First-principles data

Formula	Symmetry	Functional	Result	measured
YCoGa2	Cmmm	r2SCAN	mean Bader basin volume (Y) 16.0 Å³; mean Bader basin volume (Co) 16.2 Å³; mean Bader basin volume (Ga) 19.8 Å³	-
Ca$_5$Pd$_2$Si	I4/mcm, #140	r2SCAN	magnetisation 0.030 T; spin polarisation at Fermi level 19 %	-
Ti4Co2AgIn4	P2/m	r2SCAN	elastic constant (C46) 0.0 GPa	-
AgIr$_3$La$_2$Sn$_4$	P-4m2, #115	r2SCAN	volume 22.6 Å³/atom	-
Sr4RhAg2	C2/m	r2SCAN	mean Bader charge (Sr) 1.17 e; mean Bader charge (Rh) -2.31 e; mean Bader charge (Ag) -1.17 e	-
Tl6IBr3F2	C2/m	r2SCAN+rVV10	formation energy -1.16 eV/atom	-
lead titanate (PbTiO$_3$)	C2/m, #12	r2SCAN+rVV10 shifted to the HSE06 gap	refractive index at long wavelengths 2.24; electronic permittivity 5.04; refractive index at 589 nm 2.34; birefringence at long wavelengths 0.133; birefringence at 589 nm 0.156; Abbe number 19	PbTiO3 (P4mm): refractive index 2.668 (ceramic, at 633 nm), electronic permittivity 6.25
F$_6$NaRhZn	P-31c, #163	r2SCAN	electron effective mass 24.00 m_e	-
BaY2Ni4Ga2	C2/m	r2SCAN	unscreened plasma energy of free electrons 3.14 eV; least unscreened plasma energy over polarisations 2.29 eV; lowest plasmon 12.01 eV; plasmonic quality −ε1/ε2 at 633 nm 0.13; sunlight absorbed by an opaque piece 42 %; daylight through a 10 nm film 28 %	-
Ge$_8$La$_3$Sr	P-4m2, #115	r2SCAN	interband ε2 (0.5 eV) 42; interband ε2 (0.75 eV) 62; interband ε2 (1 eV) 45; interband ε2 (1.25 eV) 36; interband ε2 (1.5 eV) 26; interband ε2 (2 eV) 16	-
Ag$_4$CaIn	F-43m, #216	r2SCAN	absorption of a small sphere in water (400 to 700 nm) 20 μm²/μm³; absorption of a small sphere in water (700 to 1350 nm) 4.8 μm²/μm³	-
C$_{10}$H$_{18}$N$_2$O$_3$	P2$_1$, #4	r2SCAN+rVV10	electron density of states mass 13 m_e; effective density of conduction states at 300 K 1.1e+21 per cm³; distance to the next conduction band 0.00 eV; hole mass 8.4 m_e; hole density of states mass 11 m_e; effective density of valence states at 300 K 9.6e+20 per cm³	-